Simulation summary

- PuNi3 (Pm-3m, #221): AM05 (remark: doubtful) magnetic moment 1.1 μB/atom
- VSn2Se6 (C2/m, #12), +3% [010] uniaxial strain: vdW-DF-C09 magnetic moment 0.1 μB/atom